DFT results

compound; system; method; remark; result
0.25 ML O(hcp)/Ru(0001)-(2×2); "surface Ru atom (bonded to H and 9 Ru; 1.2 Å below the adsorbate-free surface's top heavy atom) beside intact adsorbed SiMe4, areal coverage of 0.99 per square nanometer"; r2SCAN+rVV10; -; "Ru–H bond length 2.00 Å; d_min(Ru–Ru) 2.58 Å; longest Ru–Ru bond length 2.71 Å"
pristine RuAl(110); "surface Ru atom (bonded to H, 6 Al and 4 Ru; 0.1 Å above the adsorbate-free surface's top heavy atom; one of 2 alike) beside reacted SiH3(NiPr2) (split into C6H15NSi (on Al and Ru) and 2 × H (on Ru)), areal coverage of 1.00 per square nanometer"; r2SCAN+rVV10; other products may be lower; "Ru–H bond length 1.97 Å; shortest Ru–Al bond 2.52 Å; longest Ru–Al bond length 2.61 Å; d_min(Ru–Ru) 2.99 Å; longest Ru–Ru bond length 3.04 Å"